First-principles data

Calculations on the reaction HCOOH* → HCOO* + H* on Ru(0001) precovered with 1.3 COD per nm² (1.59 nm² cell, cod: 1,5-cyclooctadiene) with harmonic transition-state theory on RPBE//rev-vdW-DF2 (remark: any barrier to entering the layer is left out) yield a log10 of the reactive sticking coefficient at 300 °C, neglecting site blocking by the layer of -4.4. Calculations on the (Ta_Hf–La_Zr) defect complex in HfZrO4 (Pc) (polar orthorhombic phase, Hf and Zr in alternate (001) planes, charge -1, spin 1/2, about C1 symmetry, nucleus: Hf with 7 O at 2.05 to 2.26 Å, 3.83 Å from the atom with the most spin) with DD-PBE0 on HSE06 geometries yield an atomic spin population (Voronoi partitioning) of 0.004 electrons. With DFT-r2SCAN, we obtain for a Ga atom (bonded to 4 O; 3.59 Å from the defect) at an O vacancy (charge +2; the missing O was bonded to 3 Ga; nearest metals Ga at 2.4 Å, Ga at 2.7 Å, Ga at 2.8 Å, Ga at 3.0 Å and Ga at 3.0 Å) in amorphous Ga2O3 (a-Ga2O3) (remark: such values missed their lab check; a learned potential made the glass) a ⁷¹Ga quadrupole coupling C_Q (eQV_zz/h) of -6.2 MHz and a quadrupole asymmetry parameter η of 0.50. With r2SCAN on HSE06 geometries, we obtain for Mn on Hf's site in HfSiO4 (I41/amd) (charge -1, spin 2, about C2v symmetry, nucleus: Hf with 8 O at 2.01 to 2.28 Å, 3.64 Å from the atom with the most spin, mean of 2 alike) an atomic spin population (Voronoi partitioning) of 0.003 electrons.